Simulation summary

At the hybrid DFT (HSE06) level, InTaF6 (space group #225) shows a theoretical minimum direct energy gap of 4.780 eV. At the DFT (r2SCAN) level, MgGaAlSeSTe2 (space group #1) (biaxially strained by +1% in the (010) plane) shows a theoretical minimum direct energy gap of 2.379 eV. According to DFT (r2SCAN), BeCd2Te3 (space group #9) has a theoretical minimum direct energy gap of 1.844 eV. According to DFT-PBEsol, Be2SbN3 (space group #36) has a theoretical minimum direct energy gap of 1.697 eV. According to SCAN, Ge4SSeTe2 (space group #166) (1.5 GPa) has a theoretical minimum direct energy gap of 0.156 eV. At the DFT-PBEsol level, RaSnO3 (space group #221) shows a theoretical minimum direct energy gap of 0.699 eV. According to hybrid DFT (HSE06), LiHfPtIn (space group F-43m) has a theoretical minimum direct energy gap of 2.294 eV. At the WC level, BaAl2Si2O8 (space group P-3) shows a theoretical minimum direct energy gap of 5.201 eV. According to hybrid DFT (HSE06), Ga3AlAs4 (space group #38) has a theoretical minimum direct energy gap of 1.577 eV. When Ga0.75Al0.25As (alloy, F-43m) is measured, the band gap is 1.81 eV (film, 300 K, direct, reflectivity). According to optB88-vdW, MgHg2ZnTe4 (space group #156) has a theoretical minimum direct energy gap of 0.190 eV. According to DD-r2SCANH, Ca5B3O9F (space group #8) (+0.75% [010] uniaxial strain) has a theoretical minimum direct energy gap of 8.069 eV. According to evGW0@r2SCAN, CdB2TiO6 (space group R-3) has a theoretical minimum direct energy gap of 5.620 eV. According to hybrid DFT (HSE06), Cd3ZnSe3Te (space group Cm) (at 4.5 GPa) has a theoretical minimum direct energy gap of 1.516 eV. According to r2SCANh, Zn2Cd3SSe4 (space group #44) has a theoretical minimum direct energy gap of 1.915 eV. At the PBE0 level, CaZn7O8 (space group #156) shows a theoretical minimum direct energy gap of 3.499 eV. According to DD-r2SCANH, KCa2InBr6 (space group #146) has a theoretical minimum direct energy gap of 5.570 eV.